{"formula": "Rh", "sg": "Fm3̄m, No. 225", "case": "Nb on Rh's site at the 1/2⟨110⟩ edge dislocation, Burgers vector 1/2⟨110⟩, line along ⟨112⟩, glide plane (111), one defect per 9.3 Å of line", "xc": "RPBE on PBEsol geometries", "remark": "the same calculation in r2SCAN missed its lab check in other metals", "binding energy to the dislocation (positive = attractive) [eV]": 0.38}